Simulation summary

gas-phase reaction La(NMe2)3 + NH3 → La(NH2)(NMe2)2 + HNMe2 by transition-state theory on CCSD(T)//PBE0-D3(BJ) (remark: not checked against measurements; the saddle lies below the separated products; the reactants first form a complex; the barrier from the reactants' complex may be much higher) => log10 of the pseudo-first-order rate constant in s⁻¹ at 100 Pa of co-reactant and 200 °C 6.5, log10 of the pseudo-first-order rate constant in s⁻¹ at 100 Pa of co-reactant and 300 °C 5.9, log10 of the pseudo-first-order rate constant in s⁻¹ at 100 Pa of co-reactant and 400 °C 5.4
amorphous InGaZnO4 (cooled at 3 K/ps), Zn atom (bonded to 4 O; 2.08 Å from the defect) at an O vacancy holding one H (charge +1; as H on metal; the missing O was bonded to 2 In and 1 Zn; nearest metals Zn at 2.1 Å, In at 2.1 Å, In at 2.1 Å, Ga at 3.0 Å and Zn at 3.5 Å) by r2SCAN meta-GGA (remark: such values missed their lab check; a learned potential made the glass) => C_Q (e²qQ/h) of ⁶⁷Zn 27.5 MHz, quadrupolar asymmetry parameter η_Q 0.76
Sr and Zr co-doped wurtzite GaN (12.5% and 12.5% of cation sites, respectively), fully relaxed Ga36Sr6Zr6N48 supercell, one special quasi-random structure by HSE06 hybrid DFT (remark: this method missed its lab check) => computed E_gap (counting any defect levels) 2.01 eV
α-cristobalite SiO2(101) functionalized with 4.9 NH2 groups per square nanometer, reaction N-H* + InMe3 → N-InMe2* + CH4 (first ligand exchange), 1.63 nm² surface cell by r2SCAN+rVV10 (remark: the surface is metastable, as it has a lower form) => computed thin-slab band gap including surface states before the reaction 5.43 eV, computed gap between the highest occupied and lowest unoccupied levels of the thin slab at the transition state (surface states included) 4.12 eV, computed band gap of the thin slab after the reaction step (surface states included, any gas-phase product removed) 4.55 eV